hybrid DFT (HSE06) run on Ti2NbTaCo4Si4 (Pmm2) (remark: doubtful: the cell and its end members may not have kept one structure) finished: ΔH_mix relative to Ti₃TaCo₄Si₄ (Pmm2) and Nb₃TaCo₄Si₄ (Pmm2) = 75.07 meV per atom